Calculated properties

[RPBE//r²SCAN+rVV10] adsorbate-free Si(001)-(2×1), reaction Si3H8(g) → Si3H7* + H* (dissociative adsorption) at neighbouring atoms of two dimers in one row (bare Si and bare Si), 2.36 nm² surface cell (remark: r2SCAN+rVV10 missed its lab check on barriers): ΔE‡ (from the adsorbed state) = 0.27 eV, relative energy of the transition state (zero = separated reactants) = 0.45 eV, overall barrier height, largest energy difference between any state and a later, higher one = 0.45 eV
[RPBE//r²SCAN+rVV10] otherwise unpassivated Si(001)-(2×1) with Ge in the topmost layer, reaction Cl* + H* → HCl(g) (recombinative desorption) at the two atoms of one dimer (Ge-Cl and Ge-H), 2.36 nm² surface cell (remark: r2SCAN+rVV10 missed its lab check on barriers): reaction barrier = 1.45 eV, ΔE‡_rev (adsorbed products) = 0.11 eV, overall reaction barrier, maximum energy rise from any state to a subsequent state, including product desorption = 1.45 eV